DFT results

| crystal | space group | system | method | calculated band gap [eV] |
|---|---|---|---|---|
| AgInSTe | I212121 | - | GW (G0W0@HSE06) | 1.33 |
| Cu2SnS3 | Cc, no. 9 | +1% axial strain in the [001] direction | HISS | 1.39 |